Calculations on atomic N adsorbed on fluorinated bixbyite In2O3(111), with 10.1 F per nm² (coverage 0.56 per nm²) with r2SCAN+rVV10 (remark: the gap nearly closes, so it's sensitive to the cell and method; one of several forms of this termination; a bond of the surface opens) yield a shortest bond length between an N atom of the adsorbate and an In atom of the surface of 2.25 Å and a shortest bond length between an N atom of the adsorbate and an O atom of the surface of 1.23 Å.